Simulation summary

formula  symmetry  system  functional  remark  result
monoclinic ZrO2  No. 14  molybdenum incorporated on the zirconium sublattice (MoZr), charge +1, spin 1/2, about C1 symmetry, nucleus: Mo with 7 O at 1.88 to 2.31 Å, part of the defect and with the most spin  DFT-HSE06  -  Voronoi atomic spin population ρ 0.824 electrons; net s-electron spin within the atom's projector augmented-wave sphere 0.004 electrons; p-projected spin magnetization within the atom's PAW sphere 0.001 electrons; Nd↑ − Nd↓ in the atom's PAW sphere 0.765 electrons; f-orbital spin population in the atom's PAW sphere 0.001 electrons
elementary step CH2CHCH2* + * → CH2CHCH* + H* on Ir(100)  -  -  rev-vdW-DF2  not checked against measurements  surface reaction energy ΔE, each adsorbate in its own cell -0.36 eV
TaN(001)/amorphous Al2O3/TaN(001)  -  Al atom (bonded to 3 O at 1.85 to 1.90 Å and 1 Ta at 2.71 Å; 2.4 Å into the amorphous Al2O3 from the electrode's outer plane) in a stack  LAK ΔSCF on r2SCAN geometries  atoms' shifts narrowly missed their lab check; one small model of the interface; the stack has a lower, rebuilt form; the oxide's binding energies are probably too high  Al 2p XPS peak position in binding energy (EF = 0, calibrated to one measured peak) 74.82 eV
cubic GaAs  -  nitrogen-vacancy pair (NAs–VAs), charge +1, C1 symmetry, local vibrational mode: the highest of 3, mainly a stretch of Ga-N  DFT-r2SCAN  the cell may be too small  change in harmonic vibrational frequency on ¹⁵N labelling of the ¹⁴N atom of the defect -16.1 1/cm
pre-reaction complex of the gas-phase protolysis ScBr3 + HN(CH3)2 → Sc(N(CH3)2)Br2 + HBr  -  spin multiplicity 1  ωB97X-D3(BJ)  -  separation of the hydrogen and bromine atoms between which the reaction forms a bond 3.54 angstrom; Mayer bond order of the H–Br bond formed in the reaction 0.00
amorphous multicomponent oxide with In, Ga and Zn cations in a mole ratio of 3:2:1  -  O atom (bonded to 2 In and 1 Ga at 1.83 to 2.22 Å), defect-free, melt-quenched sample 6  r2SCAN with semicore states  such values missed their lab check; a learned potential made the glass  ¹⁷O C_Q 5.12 MHz
Ca-doped m-HfO2 (space group P21/c), 3.12 cat.% Ca, with 1.56% compensating and 3.12% uncompensated vacancies on the O sites  -  zero pressure, one Hf31CaO61 SQS  DFT-r2SCAN  not checked against measurements; the gap is narrow, which makes responses unsure; only r2SCAN+rVV10 found the lowest electronic state  mean static dielectric constant at fixed strain 23.8; mean electronic dielectric constant 5.83; ε_min^S (static, smallest principal value) 15.4; intermediate principal clamped static permittivity ε^S 19.9; highest principal static k value at fixed strain 36.2
solid Ru(C20H28) (C20H28 has SMILES CC(C)(C)C([c-]1cccc1)C([c-]1cccc1)C(C)(C)C)  -  molecular crystal, space group P21212, 2 formula units per primitive cell, an ordered model of a disordered crystal  rev-vdW-DF2  -  average length of the Ru–C bonds 2.171 angstrom; shortest intermolecular carbon–hydrogen contact distance 2.63 angstrom; min. intermol. H-H dist. 2.22 angstrom; min. intermol. C-C dist. 3.38 angstrom; shortest intermolecular ruthenium–carbon contact distance 4.30 angstrom
4H-SiC  -  aluminum-boron pair (AlSi–BSi), 4H polytype, charge -1, spin 1/2, on the hexagonal site of Si and the quasi-cubic site of Si, about Cs symmetry, nucleus: C with 1 B at 1.60 Å, 2 Si at 1.86 to 1.87 Å and 1 Al at 2.02 Å, 3.19 Å from the atom with the most spin  DD-PBE0 on HSE06 geometries  -  isotropic HFCC for ¹³C 13.6 MHz; ¹³C anisotropic hyperfine parameter b (A∥ = a + 2b) 6.23 MHz; Voronoi atomic spin population ρ 0.060 electrons
wurtzite GaN  No. 186  platinum interstitial (Pt_i), charge +1, spin 1/2, about C1 symmetry, nucleus: Ga with 4 N at 1.90 to 1.95 Å, 3.6 Å from the atom with the most spin  DFT-HSE06  the isotropic part lacks core polarization  ⁶⁹Ga isotropic hyperfine coupling -30.1 MHz; Ga-69 dipolar hyperfine constant A_dip (A∥ = A_iso + 2A_dip) 1.55 MHz
(11-20) TaN surface  No. 189  ε-phase structure, 15.6 Å slab, relaxed in the 1×1 cell, cut between atomic planes 1.58 Å apart, with N outermost on one side and Ta on the other, on the side cut with Ta outermost, for the Ta atom 0.27 Å below the outermost atom  DFT-r2SCAN  may depend on the slab's thickness; r2SCAN probably overstates the clean faces' magnetism; the clean faces are a reconstruction, which may need heat to form  out-of-plane displacement Δz from the bulk site (positive outward) 0.28 angstrom; lateral atomic relaxation from the bulk-truncated position 1.46 angstrom; QTAIM atomic charge 1.67 e; closest Ta-N contact 2.103 angstrom
(0001)-oriented wurtzite-type AlN between Ru(0001) electrodes at zero bias  -  8 cation planes thick, hcp Ru strained to fit the film, abrupt single-domain model, with 2/3 N added for each outermost cation at its top interface, polarized away from the top interface  PBEsol with a finer k-mesh on r2SCAN+rVV10 geometries  not checked against measurements; includes any change in the interface's reconstruction  uncorrected reaction energy for N uptake by the stoichiometric interface from N2 at 0 K 0.22 eV per N added
m-HfO2  -  silver interstitial (Ag_i), net charge +2, spin state S = 1/2, defect symmetry ~Ci  r2SCAN on HSE06 geometries  -  integrated spin density summed over all Ag sites 0.38 electrons; integrated spin density summed over all Hf sites -0.02 electrons; integrated spin density summed over all O sites 0.64 electrons
OsSi  No. 221  suspended (111)-oriented film, 1.1 nm in thickness,, 13-atomic-layer slab, Si termination on both surfaces, 300 K, current ∥ [10-1]  PBEsol on rescaled r2SCAN geometries  not checked against measurements  ballistic conductance per unit width 8.74 G₀/nm; area-normalized ballistic conductance 0.614 ×10¹⁵ S/m²; conductance per unit cross section relative to bulk in the ballistic limit 1.31; electrical conductivity normalized to the bulk value for the same constant relaxation time 0.913
amorphous multicomponent oxide with In, Ga and Zn cations in a mole ratio of 10:1:1  -  O atom (bonded to 3 In and 1 Zn; 3.52 Å from the defect) at an O vacancy with one H 2.6 Å away (charge -1; as H on metal; the missing O was bonded to 3 In; the metals nearest to the vacant site are In at 1.9 Å, In at 2.2 Å, In at 2.3 Å, In at 2.9 Å and Zn at 3.2 Å)  LAK on r2SCAN geometries  such values missed their lab check; a learned potential made the glass; it may ionize in a larger cell; metals trap two of the electrons, and in HSE06 such forms are almost never as stable as charge +1  ¹⁷O C_Q -2.44 MHz
the gas-phase ligand exchange GeH2(CH3)2 + Al(CH3)3 → GeH(CH3)3 + AlH(CH3)2  -  -  PW6B95-D3(BJ)//ωB97X-D3(BJ)  not checked against measurements  H(products) − H(reactants) at 298 K 13.3 kJ mol⁻¹
wurtzite zinc oxide  P63mc  substitutional Tc on the Zn site, charge +2, spin 1/2, about Cs symmetry, nucleus: O with 3 Zn at 2.02 Å and 1 Tc at 2.09 Å, 2.09 Å from the atom with the most spin  PBEsol on HSE06 geometries  the ground state is unsure; rough, as it's sensitive to the k-mesh  a_iso(¹⁷O) 0.85 MHz; ¹⁷O anisotropic hfi parameter (A∥ − a)/2 -5.57 MHz
amorphous In-Ga-Zn oxide (In:Ga:Zn = 1:4:1)  -  Ga atom (bonded to 5 O; 3.56 Å from the defect) at an O vacancy holding one H (charge +1; as H on metal; the missing O was bonded to 1 In and 2 Ga; nearest metals Ga at 2.1 Å, In at 2.5 Å, Ga at 2.6 Å, Ga at 3.2 Å and Ga at 3.4 Å)  HSE06 on r2SCAN geometries  such values missed their lab check; a learned potential made the glass  ⁷¹Ga C_Q 14.1 MHz
β-Si3N4(0001) with 6.0 NH2 and 6.0 NH per nm², after adding 2.7 HCl per nm²  -  one impact of a neutral 25 eV Ar atom, incident along the normal, aimed at a point 0.1 Å from the highest Si atom, on a line that passes 1.66 Å from H 4.3 Å above the top and 1.73 Å from N 3.3 Å above the top, slab at 0 K  r2SCAN molecular dynamics  not checked against measurements; the total energy wasn't well conserved; one trajectory, not a mean  reflected Ar kinetic energy 1.81 eV; scattered Ar energy normalized to its incident energy 7.2 %
gas-phase ion-pair formation e⁻ + Mo(NtBu)2(NMe2)2 → Mo(NtBu)2(NMe2)⁻ + NMe2⁺ (rearranged) + e⁻  -  -  ωB97M-V//ωB97X-D3(BJ)  not checked against measurements; far from the other functionals  0 K thermochemical threshold energy 7.62 eV
HI* dissociation into H* and I* on CH2CHCHCH2-covered Mo(110) (CH2CHCHCH2 coverage 1.8 nm⁻²)  -  supercell area of 1.12 nm²  harmonic transition-state theory on rev-vdW-DF2  this method missed its lab check on clean surfaces' barriers; the layer has a lower arrangement that the search missed; any barrier to entering the layer is left out; the saddle is mainly another motion than the bond's breaking  log10 of the reactive sticking probability at 300 °C, assuming no blocking by the layer 0.0
the reaction Cu(P(CH3)3)(Cp)* → Cu(cyclo[CCHCHCHCH])(P(CH3)3)* + H* on Al-terminated θ-CuAl2(001) precovered with 6.6 CH3 per nm²  -  1.83 nm² cell  harmonic transition-state theory on optB88-vdW//rev-vdW-DF2  the same calculation in rev-vdW-DF2 missed its lab check on clean surfaces' barriers; the layer rearranges into a higher form than its reference, and a lower one may exist; may be too fast, as any rise to the separated fragments isn't counted  log10 of the reactive sticking probability at 300 °C, assuming no blocking by the layer -7.4
interstitial O near the Si2N2O/Si(001) interface  -  depth 1.8 Å in Si (interface 2), bonded to 2 Si in charge state 0 and to 2 Si in charge state -2  HISS  one site in one model; a metastable level in HSE06; the same calculation in HSE06 missed its lab check  thermodynamic transition level ε(-1/-2) relative to the Si valence band maximum 0.90 eV
wurtzite AlN  -  carbon-vacancy pair (CN–VAl), spin-polarized, total moment 1 μB at charge state +1 and 0 μB at charge state 0, not the lowest-energy structure but a metastable one at charge state +1  DFT-r2SCAN  it has rearranged away from the named sites; one charge is never the lowest (negative U); the same atoms are lower as another defect; such barriers missed their lab check, and real ones can be far lower  classical e⁻ capture barrier (CCD curve crossing, q_initial = +1) 1.74 eV; Eb (Marcus), electron capture, q = +1 1.95 eV; hole capture barrier Eb (classical, CCD, initial charge state q = 0) 0.43 eV; Marcus barrier for hole capture in charge state 0 0.15 eV
HfSiO4  No. 141  fluorine-vacancy pair (FO–VO), charge -1, atom: Hf with 6 O at 2.09 to 2.31 Å and 1 F at 2.21 Å, 2.2 Å from the defect  HSE06 ΔSCF on r2SCAN geometries  such values missed their lab check, which had only other elements; the frozen core may make Hf's shifts 10 to 20% too large  Hf 4f binding energy shift with respect to the pristine bulk -1.03 eV
am-In2O3  -  In atom (bonded to 6 O at 2.12 to 2.31 Å) (the higher in coupling of 2 such), defect-free, melt-quenched sample 6  LAK on r2SCAN geometries  such values missed their lab check, which had only other elements; a learned potential made the glass  QCC C_Q for In-115 156 MHz
decomposition of Co(CO)3(NO)* to Co(CO)3* + NO* on the (110) face of CoAl terminated by both aluminum and cobalt and carrying 14.3 Al adatoms per square nanometer  -  supercell area of 0.91 nm²  harmonic transition-state theory on r2SCAN+rVV10//rev-vdW-DF2  the same calculation in rev-vdW-DF2 missed its lab check on clean surfaces' barriers; the surface itself rearranges; the layer rearranges into a lower form than its reference; an adsorbed state may be short-lived; only an estimate, as no saddle converged; the slab's lower magnetic state isn't used; may be too fast, as any rise to the separated fragments isn't counted  log10 of the forward rate constant in s⁻¹ at 200 °C 8.4; log10 of the forward rate constant in s⁻¹ at 300 °C 9.2; log10 of the forward rate constant in s⁻¹ at 400 °C 9.7
Ta4N5  No. 87  -  r2SCAN+rVV10 on rescaled r2SCAN geometries  -  E_f -1.31 eV per atom
the gas-phase protolysis Ta(CH3)3Cl2 + N2H4 → Ta(NH2NH)(CH3)3Cl + HCl  -  -  transition-state theory with Eckart tunneling on ωB97M-V//ωB97X-D3(BJ)  this method missed its lab check on rates; one step's saddle wasn't found in DFT  log10(k∞/k_coll) at 100 °C -5.7; log10(k∞/k_coll) at 200 °C -5.6; log10(k∞/k_coll) at 300 °C -5.6; log10(k∞/k_coll) at 400 °C -5.5
amorphous In-Ga mixed oxide with a molar In-to-Ga ratio of 1:5  -  O atom (bonded to 1 In and 2 Ga; 3.89 Å from the defect) at interstitial H (charge -1; as a hydroxyl; nearest metals In at 2.5 Å, Ga at 2.6 Å, Ga at 2.6 Å, In at 3.0 Å and Ga at 3.2 Å)  DFT-r2SCAN  not checked against measurements; a learned potential made the glass; metals trap two of the electrons, and in HSE06 such forms are almost never as stable as charge +1; without the cell's charged background, about 0.2 eV higher per unit of positive charge; with the core hole its sign may differ  O 1s BE shift (initial state only) vs. mean O BE of the defect-free film 0.26 eV; initial-state oxygen 1s core-electron binding energy minus that of the same atom without the defect 0.11 eV
amorphous Ga-Zn mixed oxide with a molar Ga-to-Zn ratio of 1:2  -  O atom (neighbours Ga at 1.89 Å (which has 4 O), Zn at 1.91 Å (3 O), Zn at 2.08 Å (4 O), Zn at 2.11 Å (4 O); 2.95 Å from the defect) at an O vacancy holding one H (charge +1; as H on metal; the missing O was bonded to 1 Ga and 2 Zn; nearest metals Ga at 1.8 Å, Zn at 1.9 Å, Zn at 2.6 Å, Zn at 3.4 Å and Ga at 3.4 Å)  r2SCAN ΔSCF  not checked against measurements; a learned potential made the glass; without the cell's charged background, about 0.2 eV higher per unit of positive charge  O 1s core-level shift (CLS) from the mean O binding energy in the pristine film 0.67 eV
ferroelectric LiTaO3  R3c  interstitial Cl  DFT-r2SCAN  the guest may have taken a host atom's site  Q_Bader(Cl), q = +5 1.94 e; Q_Bader(Cl), q = +1 0.20 e